Computed values

1. CsK₂CoO₂ (#139): r²SCAN unit-cell edge length a 5.263 Å, cell parameter along the c axis 9.734 Å